formula; space group; case; functional; result
AlBP2; C2/m, No. 12; +1% uniaxial strain parallel to [010]; rev-vdW-DF2; "DOS near EF (about ±0.4 eV) 0.084 states/eV per atom; strain energy 1.071 meV atom⁻¹; applied uniaxial stress (σ > 0 for tension) 2.292 GPa"
Ta2W3S5Se5; Cm, No. 8; -; PBE+D3(BJ); DOS near EF (about ±0.4 eV) 0.288 states/eV per atom
ZnBi; Pbca, No. 61; -; r2SCAN; DOS near EF (about ±0.4 eV) 0.090 states/eV per atom
Ca3MnReS7; I4mm; -; PBEsol; "DOS near EF (about ±0.4 eV) 0.444 states/eV per atom; spin polarisation near the Fermi level 18.06 %; max. atomic spin moment ms 3.069 μB"
InSb; Pmmn, No. 59; -; r2SCAN; DOS near EF (about ±0.4 eV) 0.396 states/eV per atom
Ge2Si5C5; Cm; +2.25% shear strain between [010] and [100]; GFN1-xTB (tight binding); DOS near EF (about ±0.4 eV) 0.169 states/eV per atom
HfVN2; P4/mmm, No. 123; spin-paired calculation; LDA; DOS near EF (about ±0.4 eV) 0.720 states/eV per atom
Sr3LaTaAl3O12; Amm2, No. 38; -; PW91; DOS near EF (about ±0.4 eV) 0.253 states/eV per atom
W3TaO8; P2/m; -; WC; DOS near EF (about ±0.4 eV) 0.386 states/eV per atom
Ta3W3Al2C4; P-3m1, No. 164; -; PBE; DOS near EF (about ±0.4 eV) 0.465 states/eV per atom
CoNiSi4; C2/m, No. 12; -; PBEsol; DOS near EF (about ±0.4 eV) 0.181 states/eV per atom
NbSiC2; P3m1, No. 156; -; MS2; DOS near EF (about ±0.4 eV) 0.206 states/eV per atom